At the GFN1-xTB (tight binding) level, zinc-blende gallium arsenide in F$\bar{4}$3m, No. 216 (+3% biaxial strain in (001), no Poisson relaxation) shows an E(ε) − E(0) of 15.77 meV atom⁻¹ and a half-trace of the in-plane stress tensor (compression negative) of 3.267 GPa. According to Stillinger-Weber (force field), Zn$_{6}$S$_{2}$Se$_{3}$Te in P3m1, No. 156 (shear strain of +4.5% between the [0001] and [1$\bar{1}$00] directions) has an E(ε) − E(0) of 4.323 meV atom⁻¹ and a shearing stress (τ) of 1.342 GPa. At the DFT-PBEsol level, ordered Ga$_{0.5}$Al$_{0.5}$Sb in Pm, No. 6 (+1.6% strain along [010], no Poisson relaxation) shows an E(ε) − E(0) of 2.104 meV atom⁻¹ and an axial stress under uniaxial loading (tensile positive) of 1.506 GPa. According to MACE-MPA-0 (machine-learned potential), Pb2Sn4S3Se3 in P2/m (+1.6% biaxial strain in the (001) plane, other dimensions held) has an E(ε) − E(0) of 4.575 meV atom⁻¹ and a half-trace of the in-plane stress tensor (compression negative) of 1.625 GPa. According to DFT (LDA), In$_{2}$CS in R3m, No. 160 ((0001) plane strained biaxially by -1%) has an E(ε) − E(0) of 2.502 meV atom⁻¹ and a half-trace of the in-plane stress tensor (compression negative) of -2.027 GPa. According to DFT-PBEsol, NaCdSb in Pnma, No. 62 ((100) plane strained biaxially by +2.4%) has an E(ε) − E(0) of 7.159 meV atom⁻¹ and a half-trace of the in-plane stress tensor (compression negative) of 1.737 GPa. At the CHGNet 0.3.0 (machine-learned potential) level, Zr$_{2}$TiPtSi$_{4}$ in Pm, No. 6 (+2% biaxial strain in (100), no Poisson relaxation) shows an E(ε) − E(0) of 8.258 meV atom⁻¹ and a half-trace of the in-plane stress tensor (compression negative) of 3.684 GPa. At the PET-OMAD-S (machine-learned potential) level, TiVGe$_{2}$Si$_{2}$ in F222, No. 22 (-1.6% uniaxial strain parallel to [100]) shows an E(ε) − E(0) of 3.009 meV atom⁻¹ and an axial stress under uniaxial loading (tensile positive) of -4.429 GPa. At the SevenNet-l3i5 (machine-learned potential) level, PbSi$_{5}$N$_{8}$ in R$\bar{3}$m, No. 166 ((0001) plane strained biaxially by -1.5%) shows an E(ε) − E(0) of 7.982 meV atom⁻¹ and a half-trace of the in-plane stress tensor (compression negative) of -9.091 GPa. According to DFT-PBEsol, sodium sulfate-V ((001) plane strained biaxially by +1.5%) has an E(ε) − E(0) of 1.240 meV atom⁻¹ and a half-trace of the in-plane stress tensor (compression negative) of 1.215 GPa. According to MACE-MPA-0 (machine-learned potential), SiSn in Imm2 (+2.4% biaxial strain in the (001) plane) has an E(ε) − E(0) of 6.175 meV atom⁻¹ and a half-trace of the in-plane stress tensor (compression negative) of 1.462 GPa. At the MACE-MPA-0 (machine-learned potential) level, HfSn$_{2}$GeO$_{8}$ in Cmm2, No. 35 (+1.5% uniaxial strain parallel to [100]) shows an E(ε) − E(0) of 2.428 meV atom⁻¹ and an axial stress under uniaxial loading (tensile positive) of 4.349 GPa. At the PET-OMat-S (machine-learned potential) level, WTiSi$_{2}$ in Pmc2$_{1}$, No. 26 (-1.5% uniaxial strain parallel to [010]) shows an E(ε) − E(0) of 3.813 meV atom⁻¹ and an axial stress under uniaxial loading (tensile positive) of -5.570 GPa. According to MACE-MPA-0 (machine-learned potential), Sn$_{2}$GeSe$_{3}$ in P$\bar{3}$m1, No. 164 ((0001) plane strained biaxially by -1.5%) has an E(ε) − E(0) of 1.999 meV atom⁻¹ and a half-trace of the in-plane stress tensor (compression negative) of -0.831 GPa. According to rigid-ion Morse (force field), Mg$_{4}$TiSnO$_{8}$ in F$\bar{4}$3m, No. 216 (shear strain of +3% between the [110] and [001] directions) has an E(ε) − E(0) of 2.804 meV atom⁻¹ and a shearing stress (τ) of 2.667 GPa. At the DFT-PBEsol level, ordered In$_{0.25}$Ga$_{0.25}$Al$_{0.5}$Sb in P3m1, No. 156 ((0001) plane strained biaxially by -3%) shows an E(ε) − E(0) of 19.68 meV atom⁻¹ and a half-trace of the in-plane stress tensor (compression negative) of -3.610 GPa.